## Mg3ZnTe4 in P-43m
DD-RSH-CAM results
calculated fundamental gap at the DD-RSH-CAM level: 3.47 eV